First-principles data

crystal; space group; case; method; remark; result
Rb2AuAs; Cmcm, #63; -; HSE; -; volume per atom 34 Å^3/atom
Ni3Cu2; R-3m, #166; P = 8 GPa; GGA-PBEsol; -; "mean density of states in a window of roughly ±0.2 eV centred on EF 1.124 states/eV per atom; spin polarisation in the vicinity of the Fermi level -58.17 %; highest spin moment of any atom 0.501 Bohr magnetons"
CsCd4P2As; P4/mmm, #123; -; PBEsol+D3(BJ); -; volume per atom 24 Å^3/atom
ZrZnAl2; Cmmm, #65; -; r²SCAN; -; "length of lattice vector a 5.765 Å; b 5.769 Å; cell parameter along the c axis 4.020 Å; ρ 5.231 g/cm^3; nearest-neighbor distance averaged over all atoms 2.863 Å; mean bond length at the Zr site for 12-fold coordination 2.870 Å"
Ag3Si; Cmmm, #65; -; BEEF-vdW; -; bulk modulus B 80 GPa
TiRhCuSn; F-43m, #216; -; r²SCAN; doubtful: the gap is so narrow that the bands may be crossed or inverted; theoretical band gap 0.0 eV
AuScS2; R-3m, #166; -; GGA-PBEsol; -; "c13 65.19 GPa; c33 267.4 GPa; c44 6.00 GPa; Poisson's ratio νH in the Hill approximation 0.387"
Cd3ZnSTe3; R3m, #160; (11-20) plane strained biaxially by +1.5%; r²SCAN; -; "strain energy Es 3.432 meV atom⁻¹; avg. in-plane stress (+ = tension) 1.175 GPa"
Ta3MnRh4; I4/mmm; -; r2SCAN+rVV10; doubtful: it includes the strain energy of another functional's geometry; formation energy -0.5 eV per atom
TaWMo4; Cmmm; -3% biaxial strain in the (010) plane; GGA-PBEsol; without LO-TO splitting; highest-frequency Γ mode without LO–TO splitting 297 cm-1
Ca2In4S5O3; Cm, #8; -; HSE; -; theoretical band gap 2.1 eV
ZrZn2Si; P4/mmm, #123; with the lattice vectors of TiZn2Si; optB88-vdW; -; theoretical band gap 0.0 eV